DFT results

| compound | symmetry | case | theory | remark | result |
|---|---|---|---|---|---|
| HfGeTe | P4/nmm | - | r2SCAN | - | shear modulus G 58 GPa; Young's modulus E 145 GPa |
| cesium gold iodide (Cs$_{2}$AuI$_{5}$) | I4mm | (100) slab | band alignment in G0W0 (on r²SCAN's bands) | about 0.4 eV less on a face of like energy | G0W0 min(CBO, VBO) vs. Si -0.34 eV |
| intermetallic YScCu$_{2}$ | Fm$\bar{3}$m | - | r2SCAN | - | density 5.73 g/cm^3; formation energy with respect to competing phases 34 meV/atom; atomization energy per atom 4.21 eV per atom; electronic density of states at the Fermi level N(E$_{F}$) 0.57 per eV per atom |
| Zr4Al2N | Pmma | - | PBEsol | - | total magnetic moment per atom 0.00 μB per atom |
| titanium tantalum tin carbide (Ti$_{4}$Ta$_{2}$Sn$_{3}$C$_{4}$) | P$\bar{6}$m2 | (11$\bar{2}$0) slab, slab: large | r2SCAN | - | ΔE_CO* (r2SCAN) -2.58 eV |
| magnesium zirconium chloride (MgZrCl$_{6}$) | P$\bar{3}$1c | - | r²SCAN+rVV10 | - | V/N 25.4 Å³/atom |
| potassium copper oxide (KCuO) | Cmcm | - | the study of doping limits (r²SCAN, against HSE06's band edges) | - | E$_{pin}$(p-type) − E$_{VBM}$ -0.71 eV; CBM energy minus n-type Fermi-level pinning energy 0.32 eV |
| BiHgRe$_{2}$Nb$_{2}$Ti$_{2}$ | Pmma | - | r2SCAN | - | density 11.37 g/cm^3; formation energy with respect to competing phases 80 meV/atom; atomization energy per atom 5.23 eV per atom; electronic density of states at the Fermi level N(E$_{F}$) 0.68 per eV per atom |
| radium iron copper arsenide (Ra$_{2}$FeCu$_{3}$As$_{4}$) | P4$_{2}$/mcm | - | r2SCAN | - | total magnetic moment per atom 0.34 μB per atom |
| nickel aluminum silicide (NiAlSi) | R$\bar{3}$m | (11$\bar{2}$3) slab, treated as non-magnetic | r2SCAN | - | E$_{surf}$ 1.74 J/m^2 |
| CaGe3 | R-3m | - | r²SCAN+rVV10 | - | shear modulus G 41 GPa; Young's modulus E 99 GPa |
| orthorhombic PdS$_{2}$ | Pbca | - | r2SCAN | - | shear modulus G 24 GPa; Young's modulus E 59 GPa |
| SiBCP | Pmm2 | - | r²SCAN+rVV10 | - | density 3.09 g/cm^3; formation energy with respect to competing phases 50 meV/atom; atomization energy per atom 5.95 eV per atom |
| cadmium beryllium telluride (CdBeTe$_{2}$) | Pca2$_{1}$ | - | r²SCAN+rVV10 | - | total magnetic moment per atom 0.00 μB per atom |
| Sn$_{16}$Zn$_{15}$PdAs$_{8}$P$_{24}$ | P1 | - | r²SCANh | - | computed energy gap 0.29 eV |
| hafnium manganese germanide (HfMnGe) | Pnma | - | r2SCAN | - | largest local moment 3.31 μB; net magnetization 0.00 T; magnitude of the spin polarisation of the Fermi-level density of states 0.00 %; energy change from FM to the most stable non-FM ordering -34 meV per magnetic atom |